- Ru (Fm-3m), Nb substituting for Ru at an intrinsic stacking fault (ISF) on (111): PBEsol on rescaled r²SCAN geometries (VASP) (remark: not checked against measurements) E_seg at the site nearest the fault plane, negative for binding 0.171 eV, segregation energy at the lowest-energy site near the fault (negative = bound) -0.046 eV